Task: estimate the HSE06 on r²SCAN+rVV10 geometries result for TiO2:Be (α-PbO2 structure, 1 Be_Ti and 1 V_O in the 8-f.u. cell) (most favorable arrangement found, P1 symmetry, no external stress) (remark: not checked against measurements; the α-PbO2-type cell is partly reconstructed; the α-PbO2-type cell's phonons weren't tested).
Answer: calculated bandgap energy 4.28 eV

Q: What does r²SCAN on r²SCAN+rVV10 geometries give for a C atom (in C2H6Al; bonded to 3 H and Al) of reacted AlMe3 (split into C2H6Al (on Ge and Si) and CH3 (on Si)) on clean p(2×2)-reconstructed Si0.5Ge0.5(100) surface with asymmetric dimers (at a coverage of 0.82/nm²) (remark: one random arrangement of the alloy; other products may be lower)?
A: The ground-state QTAIM charge of C is -0.81 e, the Bader charge on core-ionised C, counting the hole's positive charge is -1.44 e and the extra electrons in the adsorbate's Bader volumes with the core hole relative to the ground state (overestimate of charge transfer) is 0.35.